Computed values

Task: estimate the CCSD(T)//ωB97X-D3(BJ) result for gas-phase LaBr2 fragmenting into LaBr and atomic bromine (remark: not checked against measurements; a ground state's spin is unsure).
Answer: energy required to break the bond at T = 0 K 4.48 eV

Q: What does ωB97M-V//ωB97X-D3(BJ) give for bond scission in a free HfCl3(NH3) molecule to form HfCl3 and NH3 (remark: not checked against measurements)?
A: The energy required to break the bond at T = 0 K is 1.03 eV.

Q: What does r2SCAN-D4//ωB97X-D3(BJ) give for bond scission in a free Ta(NH2)5 molecule to form Ta(NH2)4 and NH2 (remark: not checked against measurements)?
A: The energy required to break the bond at T = 0 K is 3.55 eV.

Task: estimate the ωB97M-V//ωB97X-D3(BJ) result for the gas-phase dissociation Ge(NH2)4 → Ge(NH2)3 + NH2 (remark: not checked against measurements).
Answer: energy required to break the bond at T = 0 K 3.76 eV

Task: estimate the r2SCAN-D4//ωB97X-D3(BJ) result for the gas-phase dissociation GeMe3(NHMe) → GeMe3 + NHMe (remark: not checked against measurements).
Answer: energy required to break the bond at T = 0 K 3.21 eV

Task: estimate the r2SCAN-D4//ωB97X-D3(BJ) result for the gas-phase dissociation Si(nPr)F2 → Si(nPr)F + F (remark: not checked against measurements).
Answer: energy required to break the bond at T = 0 K 5.48 eV

Task: estimate the PBE0-D3(BJ)//ωB97X-D3(BJ) result for the gas-phase dissociation TaF(NH2) → Ta(NH2) + F (remark: not checked against measurements; a ground state's spin is unsure).
Answer: energy required to break the bond at T = 0 K 6.44 eV

Q: What does r2SCAN-D4//ωB97X-D3(BJ) give for the gas-phase dissociation AlMe2(NMe2) → AlMe(NMe2) + CH3 (remark: not checked against measurements)?
A: The energy required to break the bond at T = 0 K is 3.28 eV.

Task: estimate the ωB97M-V//ωB97X-D3(BJ) result for the gas-phase dissociation PH2(tBu) → PH(tBu) + H (remark: not checked against measurements).
Answer: energy required to break the bond at T = 0 K 3.48 eV

Task: estimate the PBE0-D3(BJ)//ωB97X-D3(BJ) result for the gas-phase dissociation Mg(OEt)2 → Mg(OEt) + OEt (remark: not checked against measurements; a structure keeps a stray imaginary mode).
Answer: energy required to break the bond at T = 0 K 3.71 eV

Task: estimate the ωB97M-V//ωB97X-D3(BJ) result for bond scission in a free FeI(CO)2 molecule to form FeI(CO) and CO (remark: not checked against measurements).
Answer: energy required to break the bond at T = 0 K 0.75 eV

Q: What does PBE0-D3(BJ)//ωB97X-D3(BJ) give for the gas-phase dissociation YCl2Br → YCl2 + Br (remark: not checked against measurements)?
A: The energy required to break the bond at T = 0 K is 4.60 eV.

Task: estimate the r2SCAN-D4//ωB97X-D3(BJ) result for gas-phase InF3(CO) fragmenting into InF2(CO) and atomic fluorine (remark: not checked against measurements).
Answer: energy required to break the bond at T = 0 K 4.53 eV

Task: estimate the r2SCAN-D4//ωB97X-D3(BJ) result for the gas-phase dissociation TiH(NHMe)3 → Ti(NHMe)3 + H (remark: not checked against measurements).
Answer: energy required to break the bond at T = 0 K 2.80 eV

Q: What does B2GP-PLYP-D3(BJ)//ωB97X-D3(BJ) give for the gas-phase dissociation tBuI → tBu + I (parent molecule: tert-butyl iodide) (remark: not checked against measurements)?
A: The energy required to break the bond at T = 0 K is 2.26 eV.

Q: What does PBE0-D3(BJ)//ωB97X-D3(BJ) give for the gas-phase dissociation Zn(dmae) → Zn + dmae (dmae: 2-dimethylaminoethoxo) (remark: not checked against measurements)?
A: The energy required to break the bond at T = 0 K is 1.53 eV.

Task: estimate the r2SCAN-D4//ωB97X-D3(BJ) result for the gas-phase dissociation SnCl3(StBu) → SnCl2(StBu) + Cl (remark: not checked against measurements).
Answer: energy required to break the bond at T = 0 K 3.51 eV

Q: What does PBE0-D3(BJ)//ωB97X-D3(BJ) give for gas-phase NiHI fragmenting into NiH and atomic iodine (remark: not checked against measurements)?
A: The energy required to break the bond at T = 0 K is 2.34 eV.

Task: estimate the CCSD(T)//ωB97X-D3(BJ) result for the gas-phase dissociation InH3(CO) → InH2(CO) + H (remark: not checked against measurements).
Answer: energy required to break the bond at T = 0 K 3.09 eV

Q: What does PBE0-D3(BJ)//ωB97X-D3(BJ) give for the gas-phase dissociation RuCp(allyl) → Ru(allyl) + Cp (remark: not checked against measurements)?
A: The energy required to break the bond at T = 0 K is 4.28 eV.

Task: estimate the ωB97M-V//ωB97X-D3(BJ) result for gas-phase CH3Cl fragmenting into CH2Cl and atomic hydrogen (remark: not checked against measurements).
Answer: energy required to break the bond at T = 0 K 4.19 eV

Task: estimate the B2GP-PLYP-D3(BJ)//ωB97X-D3(BJ) result for the gas-phase dissociation Mo(EtCp)2 → Mo(EtCp) + EtCp (remark: not checked against measurements).
Answer: energy required to break the bond at T = 0 K 5.82 eV

Task: estimate the ωB97M-V//ωB97X-D3(BJ) result for the gas-phase dissociation InMe(PH3) → In(PH3) + CH3 (remark: not checked against measurements).
Answer: energy required to break the bond at T = 0 K 2.33 eV

Task: estimate the r2SCAN-D4//ωB97X-D3(BJ) result for the gas-phase dissociation CMe → C + CH3 (remark: not checked against measurements).
Answer: energy required to break the bond at T = 0 K 3.64 eV

Q: What does B2GP-PLYP-D3(BJ)//ωB97X-D3(BJ) give for bond scission in a free RuCl(NH2) molecule to form RuCl and NH2 (remark: not checked against measurements)?
A: The energy required to break the bond at T = 0 K is 3.05 eV.

Q: What does r2SCAN-D4//ωB97X-D3(BJ) give for the gas-phase dissociation MgClI → MgI + Cl (remark: not checked against measurements)?
A: The energy required to break the bond at T = 0 K is 4.65 eV.

Q: What does B2GP-PLYP-D3(BJ)//ωB97X-D3(BJ) give for the gas-phase dissociation SiH3(SiMe3) → SiH3 + SiMe3 (remark: not checked against measurements)?
A: The energy required to break the bond at T = 0 K is 3.31 eV.

Task: estimate the PBE0-D3(BJ)//ωB97X-D3(BJ) result for the gas-phase dissociation SnCl2(NMe3) → SnCl(NMe3) + Cl (remark: not checked against measurements).
Answer: energy required to break the bond at T = 0 K 4.13 eV

Q: What does PBE0-D3(BJ)//ωB97X-D3(BJ) give for the reaction Zn(SiH3)(g) → Zn(g) + SiH3(g) (remark: not checked against measurements)?
A: The energy required to break the bond at T = 0 K is 0.68 eV.

Task: estimate the ωB97M-V//ωB97X-D3(BJ) result for gas-phase TiF2Cl2 fragmenting into TiF2Cl and atomic chlorine (remark: not checked against measurements).
Answer: energy required to break the bond at T = 0 K 3.77 eV

Task: estimate the B2GP-PLYP-D3(BJ)//ωB97X-D3(BJ) result for the gas-phase dissociation GeH(NMe2)2 → Ge(NMe2)2 + H (remark: not checked against measurements).
Answer: energy required to break the bond at T = 0 K 1.24 eV

Q: What does ωB97M-V//ωB97X-D3(BJ) give for the gas-phase dissociation HfCp(NMe2)3 → HfCp(NMe2)2 + NMe2 (remark: not checked against measurements)?
A: The energy required to break the bond at T = 0 K is 3.92 eV.